First-principles data

- tetragonal MoPt3 (P4/mmm, tetragonal): DFT (r2SCAN) real permittivity ε′ at 633 nm -16, imaginary part of the relative permittivity at 633 nm 32
- monoclinic Ga4Pt2Y3 (C2/m, monoclinic): DFT (r2SCAN) real permittivity ε′ at 633 nm -3.8, imaginary part of the relative permittivity at 633 nm 19
- tetragonal LaSbY (I4/mmm, tetragonal): r²SCAN+rVV10 real permittivity ε′ at 633 nm 3.9, imaginary part of the relative permittivity at 633 nm 8.2
- orthorhombic RuSb2Te (Immm, orthorhombic): r²SCAN+rVV10 real permittivity ε′ at 633 nm 22, imaginary part of the relative permittivity at 633 nm 17
- tetragonal Ba2Ga3MgPt4 (P-4m2, tetragonal): DFT (r2SCAN) real permittivity ε′ at 633 nm -4.9, imaginary part of the relative permittivity at 633 nm 15
- tetragonal InRh2SnSr (P4/nmm, tetragonal): DFT (r2SCAN) real permittivity ε′ at 633 nm -7.6, imaginary part of the relative permittivity at 633 nm 14
- tetragonal FeMn2 (I4/mmm, tetragonal): DFT (r2SCAN) real permittivity ε′ at 633 nm 0.34, imaginary part of the relative permittivity at 633 nm 29
- tetragonal CoIn5Tm (P4/mmm, tetragonal): DFT (r2SCAN) real permittivity ε′ at 633 nm 10, imaginary part of the relative permittivity at 633 nm 36
- tetragonal BiHf2Ni2 (P4/mbm, tetragonal): DFT (r2SCAN) real permittivity ε′ at 633 nm 1.4, imaginary part of the relative permittivity at 633 nm 24
- tetragonal Ga4PdRu2 (I4/mmm, tetragonal): DFT (r2SCAN) real permittivity ε′ at 633 nm -1.7, imaginary part of the relative permittivity at 633 nm 11
- Mg2Ag5Zn2 (P-6m2): DFT (r2SCAN) real permittivity ε′ at 633 nm -21, imaginary part of the relative permittivity at 633 nm 14
- orthorhombic CaRhSr2 (Cmcm, orthorhombic): r²SCAN+rVV10 real permittivity ε′ at 633 nm -4.5, imaginary part of the relative permittivity at 633 nm 12
- orthorhombic Cu2S3Sn (Imm2, orthorhombic): DFT (r2SCAN) real permittivity ε′ at 633 nm 6.0, imaginary part of the relative permittivity at 633 nm 5.1
- hexagonal Ca3PdSn5 (P-62m, hexagonal): DFT (r2SCAN) real permittivity ε′ at 633 nm -3.3, imaginary part of the relative permittivity at 633 nm 21
- ZrAu4 (I4/m): DFT (r2SCAN) real permittivity ε′ at 633 nm -1.3, imaginary part of the relative permittivity at 633 nm 22
- Ca2Ni3PdSn4 (P-4m2): DFT (r2SCAN) real permittivity ε′ at 633 nm -7.3, imaginary part of the relative permittivity at 633 nm 10
- orthorhombic AlNSc3 (Cmmm, orthorhombic): DFT (r2SCAN) real permittivity ε′ at 633 nm 6.3, imaginary part of the relative permittivity at 633 nm 17
- tetragonal AuBe3Ir2 (P4/mmm, tetragonal): DFT (r2SCAN) real permittivity ε′ at 633 nm -3.7, imaginary part of the relative permittivity at 633 nm 10
- Sr6RhPt2 (P-31m): DFT (r2SCAN) real permittivity ε′ at 633 nm -2.9, imaginary part of the relative permittivity at 633 nm 8.7
- monoclinic Au5Pd4Zn2 (P2/m, monoclinic): DFT (r2SCAN) real permittivity ε′ at 633 nm -5.9, imaginary part of the relative permittivity at 633 nm 16
- Ca5Pd6Sn6 (Im-3m): DFT (r2SCAN) real permittivity ε′ at 633 nm 1.4, imaginary part of the relative permittivity at 633 nm 21
- tetragonal MnNi2Pt (P4/mmm, tetragonal): DFT (r2SCAN) real permittivity ε′ at 633 nm 9.6, imaginary part of the relative permittivity at 633 nm 23
- NbRhGa (P63/mmc): DFT (r2SCAN) real permittivity ε′ at 633 nm -2.1, imaginary part of the relative permittivity at 633 nm 25
- tetragonal CaCu2Ge2 (I4/mmm, tetragonal): DFT (r2SCAN) real permittivity ε′ at 633 nm 1.7, imaginary part of the relative permittivity at 633 nm 8.7